Computed values

formula & space group & system & method & remark & electric dipole moment of one repeat length of step (positive for work function change ΔΦ < 0) [D] \\
\hline
Al & Fm$\bar{3}$m & step running along the [011] direction on the (100) facet, unreconstructed, monatomic step, from vicinal (11 $\bar{1}$ 1), terrace width 15.6 Å & LDA on rescaled PBEsol geometries & such dipoles came out smaller than the few measured ones & 0.066 \\
W & Im-3m & step along [001] on the (110) surface, unreconstructed, one layer high, from the vicinal (310) surface with terraces 4.5 Å wide & PBEsol & such dipoles came out smaller than the few measured ones & 0.302 \\
Mo & Im$\bar{3}$m & step running along the [$\bar{1}$11] direction on the (211) facet, unreconstructed, monatomic step, from vicinal (312), terrace width 6.6 Å & PBEsol & such dipoles came out smaller than the few measured ones & -0.057 \\
intermetallic Al$_{3}$Sc & - & B step edge (close-packed, triangular microfacet) on the (111) face, L12 structure, unreconstructed, one layer high, from the vicinal (221) surface with terraces 8.3 Å wide, second lowest-energy edge termination in PBEsol at midway chemical potentials, whose least coordinated atom is Al with 7 neighbours, with 0.33 fewer Sc atoms per period than the crystal and its terraces would have & RPBE on rescaled PBEsol geometries & such dipoles came out smaller than the few measured ones & 0.235 \\
Rh & Fm$\bar{3}$m & A-type step on the (111) surface, unreconstructed, monatomic step, from vicinal (557), terrace width 13.1 Å & RPBE on rescaled PBEsol geometries & such dipoles came out smaller than the few measured ones & 0.143 \\
Ru & P6$_{3}$/mmc & step along the [1$\bar{2}$10] direction, of the type produced by an offcut toward (10$\bar{1}$0), on the (10$\bar{1}$1)-oriented surface, monolayer-high step on the unreconstructed (40$\bar{4}$3) vicinal surface, 18.2 Å wide terraces with closely spaced top two planes, PBEsol minimum-energy edge termination with 8-fold coordinated Ru as its least coordinated atom & PBEsol & such dipoles came out smaller than the few measured ones & 0.060 \\
MoSi2 & - & step along [1-11] on the (110) surface, C11b structure, unreconstructed, one layer high, from the vicinal (3 2 -1) surface with terraces 9.8 Å wide, third lowest-energy edge termination in PBEsol at midway chemical potentials, whose least coordinated atom is Mo with 5 neighbours, with 1 fewer Si atom per period than the crystal and its terraces would have & r2SCAN+rVV10 on rescaled PBEsol geometries & such dipoles came out smaller than the few measured ones & 0.405 \\
nickel silicide NiSi$_{2}$ & - & open [11$\bar{2}$] step on the (111) surface, fluorite structure, unreconstructed, Si-Ni-Si trilayer-terminated terraces, single-layer step, vicinal (132) surface, terrace width 7.6 Å, most stable edge termination in PBEsol at mid-range chemical potentials, lowest-coordinated atom 5-fold Si, stoichiometric & r2SCAN+rVV10 on rescaled PBEsol geometries & such dipoles came out smaller than the few measured ones & -0.334 \\
intermetallic NiAl & Pm$\bar{3}$m & [011]-oriented step edge on the aluminum-terminated (100) face, unreconstructed, one layer high, from the vicinal (6 -1 1) surface with terraces 12.2 Å wide, third lowest-energy edge termination in PBEsol at midway chemical potentials, whose least coordinated atom is Al with 4 neighbours, with 1 more Al atom per period than the crystal and its terraces would have & r2SCAN+rVV10 on rescaled PBEsol geometries & run without spin, though a magnetic state lies lower; rough, as it depends on the slab's thickness; such dipoles came out smaller than the few measured ones & -0.228 \\
RuAl & Pm-3m & step along [011] on the Al-ended (100) surface, unreconstructed, one layer high, from the vicinal (2 -1 1) surface with terraces 4.2 Å wide, lowest-energy edge termination in PBEsol at midway chemical potentials, whose least coordinated atom is Al with 6 neighbours, stoichiometric & RPBE on rescaled PBEsol geometries & such dipoles came out smaller than the few measured ones & -0.632 \\
CoSi2 & - & B step (close-packed, with a triangular microfacet) on the (111) surface, fluorite structure, unreconstructed, terrace ending in a whole Si-Co-Si layer, one layer high, from the vicinal (331) surface with terraces 7.6 Å wide, third lowest-energy edge termination in PBEsol at midway chemical potentials, whose least coordinated atom is Co with 4 neighbours, with 1 fewer Si atom per period than the crystal and its terraces would have & LDA on rescaled PBEsol geometries & such dipoles came out smaller than the few measured ones & 0.331 \\
tungsten silicide WSi$_{2}$ & - & step running along the [3$\bar{3}$1] direction on the (110) facet, C11b structure, unreconstructed, one layer high, from the vicinal (4 3 -3) surface with terraces 7.9 Å wide & RPBE on rescaled PBEsol geometries & such dipoles came out smaller than the few measured ones & 0.022 \\
Cu & Fm$\bar{3}$m & B step edge (close-packed, triangular microfacet) on the (111) face, unreconstructed, monatomic step, from vicinal (221), terrace width 7.3 Å & RPBE on rescaled PBEsol geometries & such dipoles came out smaller than the few measured ones & 0.132 \\
Ta & Im-3m & step along [1-10] on the (110) surface, unreconstructed, one layer high, from the vicinal (7 7 -2) surface with terraces 11.5 Å wide & RPBE on rescaled PBEsol geometries & such dipoles came out smaller than the few measured ones & 0.635 \\
titanium nitride TiN & Fm$\bar{3}$m & A step, running along a close-packed direction and exposing a square microfacet, on N-terminated (111) terraces, unreconstructed single-layer step, vicinal (112) surface, terrace width 6.9 Å, most stable edge termination in PBEsol at mid-range chemical potentials, lowest-coordinated atom 3-fold N, deficit of 0.33 N atoms per period relative to bulk plus terraces & r2SCAN+rVV10 on rescaled PBEsol geometries & such dipoles came out smaller than the few measured ones & 1.071 \\
Ir & Fm-3m & step along [010] on the (100) surface, unreconstructed, one layer high, from the vicinal (701) surface with terraces 13.4 Å wide & PBEsol & such dipoles came out smaller than the few measured ones & 0.292 \\